DFT results

1. Ni₂HfSb (P6₃/mmc, #194): the RPA on the bulk modulus (on r2SCAN's orbitals) bulk modulus by the RPA 150.7 GPa
2. W₂B (I4/mcm, #140): the RPA on the bulk modulus (on r2SCAN's orbitals) bulk modulus by the RPA 343 GPa